Computed values

crystal & system & functional & remark & result \\
\hline
C-doped polar orthorhombic ZrO$_{2}$ (Pca2₁) with C on 6.25% of cation sites & 0 GPa, one Zr$_{30}$C$_{2}$O$_{64}$ quasirandom supercell, lowest of the unconstrained ferroelectric switching paths found, 32 formula units & r2SCAN+rVV10 & - & volume per cation site (at the transition state) 35.10 Å³; calculated band gap (at the transition state) 3.72 eV \\
amorphous HfO$_{2}$ film surface with an areal OH density of 6.7/nm² & reaction MoO2Cl2 → MoO2Cl* + Cl* at a full inhibitor layer of ethanol (bound by EtOH + OH* → C2H5O* + H2O; 5.9 per nm²), 1.19 nm² surface unit cell, gas-phase pressure of 10 Pa & transition-state theory on rev-vdW-DF2//r2SCAN+rVV10 & not checked against measurements; one patch of a glass that a learned potential made; the product can fall back, so it assumes a further step that takes 1 s; with estimated vibrations & log10 of the net rate per site in s⁻¹, ignoring competing reactions (250 °C) -21.4; log10 of the net rate per site in s⁻¹, ignoring competing reactions (400 °C) -19.7; log10 of the net rate per site in s⁻¹, ignoring competing reactions (550 °C) -18.6 \\
beta-silicon nitride & P-H pair (P$_{Si}$–H$_{i}$), charge -2, C1 symmetry, local vibrational mode: the highest of 2, mainly a stretch of N-H & r2SCAN & the neighbours' giving way would lower it by roughly 3% & anharmonic fundamental wavenumber (along this mode alone) 3127 cm-1; anharmonic first-overtone wavenumber 6044 cm-1; anharmonic fundamental wavenumber (with D in place of H) 2326 cm-1; anharmonic H/D wavenumber ratio 1.344; anharmonic change of the wavenumber (from the harmonic one) -5.9 % \\
amorphous HfO2 between Ru(0001) electrodes & Hf atom (bonded to 5 O at 2.02 to 2.11 Å and 1 Ru at 2.82 Å; 2.7 Å into the amorphous HfO2 from the electrode's outer plane) in a stack & LAK ΔSCF on r2SCAN geometries & atoms' shifts narrowly missed their lab check; one small model of the interface; the stack has a lower, rebuilt form; the shift's zero is unsure by a few tenths of an eV; the frozen core made Hf's shifts 21% too large in test molecules & core-level Hf 4f binding-energy shift (relative to the mean line 3 to 5.5 Å from the metal in the amorphous HfO2) -0.63 eV \\
non-crystalline In-Zn oxide of metal composition In:Zn = 1:3 & O atom (bonded to 4 Zn at 1.89 to 2.02 Å), pristine, quenched model 3 & r2SCAN & such values missed their lab check; a learned potential made the glass & quadrupole coupling C_Q of ¹⁷O 1.96 MHz; field-gradient asymmetry η 0.73 \\
the reaction MoHO2F* → MoO2F* + H* on Mo(110) & - & RPBE//rev-vdW-DF2 & - & activation barrier from the adsorbed reactant 0.18 eV \\
a-InGaZnO$_{4}$ cooled at a rate of 3 × 10¹² K/s & In atom (with a share of the trapped electrons; neighbours O at 2.06, 2.12, 2.46 and 2.51 Å; nearest metal In at 2.96 Å; 1.78 Å from the defect) at an O vacancy (charge 0; the missing O was bonded to 2 In and 1 Zn; nearest metals In at 1.8 Å, In at 1.9 Å, Zn at 2.0 Å, Ga at 3.0 Å and Zn at 3.4 Å) & r2SCAN & such values missed their lab check, which had only other elements; a learned potential made the glass; the sign means little, as η is near 1 & quadrupole coupling C_Q of ¹¹⁵In 333 MHz; field-gradient asymmetry η 0.94 \\
diffusion of the Mo vacancy along the coincidence interface of tetragonal MoSi2(110) with Si-terminated 3C-SiC(111) & matched at 4:9 surface cells, rotated by 0.1°, SiC strained by -2% and -2.3% & r2SCAN & this method missed its lab check; an idealized interface; may depend on the cell's width & segregation energy from the same defect in bulk MoSi2 (negative if bound) -1.60 eV \\
wurtzite-type GaN with indium substituted on 16.7% of the cation sites & σ = 0, single SQS configuration, Ga$_{40}$In$_{8}$N$_{48}$ & PBEsol & not checked against measurements & longitudinal sound speed along c at open circuit 7.45 km/s \\
Si + Ag system (two neutral atoms in free space) & zero of energy at infinitely separated atoms, lowest electronic state obtained & scalar-relativistic CCSD(T) & not checked against measurements; less sure, as one determinant describes the pair poorly & interaction energy (0.8 Å apart) 272.6 eV \\
the gas-phase reaction CH3N(CH3)CCH → CH3NCCH + CH3 & - & optB88-vdW//PBE0-D3(BJ) & - & reaction enthalpy at 298 K 253.5 kJ/mol \\
monoclinic (P21/c) ZrO2 with La on 6.25% of the cation sites and compensating vacancies on 1.56% of the O sites & clamped to the polar phase's (111) plane at +1% biaxial strain, in its own lowest orientation, one quasi-random Zr30La2O63 cell & PBEsol & not checked against measurements & mean static permittivity (at fixed strain) 22.8; static permittivity normal to the film (at fixed strain, with its long axis at about 55° to the film's normal, its twofold axis at about 55° to the film's normal and the normal within its obtuse angle) 23.8; mean optical permittivity 5.47; lowest principal static permittivity (at fixed strain) 20.2; middle principal static permittivity (at fixed strain) 23.4; highest principal static permittivity (at fixed strain) 24.9 \\